formula & case & theory & remark & result \\
\hline
surface reaction Al(CH3)F_ads → AlF_ads + CH3_ads over Rh(111) & - & optB88-vdW//rev-vdW-DF2 & this method puts whole depositions too far uphill & reaction energy with each species adsorbed separately -0.11 eV \\
methylated amorphous SiO2 with 2.8 × 10¹⁴ Si-CH3/cm² and 1.4 × 10¹⁴ OH/cm² (SiOCH model) & reaction O-[C3H9Si]* + Ru(EtCp)2 → O-Ru(EtCp)* + [C3H9Si]EtCp (Ru(EtCp)2 = bis(ethylcyclopentadienyl)ruthenium) at a full inhibitor layer of (dimethylamino)trimethylsilane (bound by SiMe3(NMe2) + H* → SiC3H9* + C2H7N; 0.7 per nm²), A = 1.45 nm² per cell & HSE06-D3(BJ)//r2SCAN+rVV10 & not checked against measurements; one patch of a glass that a learned potential made; the slab may have a lower form & reaction energy from the separated reactants to the adsorbed products 2.61 eV; overall energy change of reaction from isolated reactants to isolated products 3.61 eV \\
CH3OH_ads → CH3O_ads + H_ads on silicon-terminated Mo3Si(110) & - & rev-vdW-DF2 & not checked against measurements & reaction energy with each species adsorbed separately -0.31 eV \\
otherwise chlorine-terminated Si(001) 2x1 surface & reaction SiCl2(g) → SiCl2* (addition to dangling bonds; the Si atom bridges the two sites) at the two atoms of one dimer (bare Si and bare Si), A = 2.36 nm² per surface cell & RPBE//r2SCAN+rVV10 & not checked against measurements & reaction energy from separated reactants to product -1.36 eV \\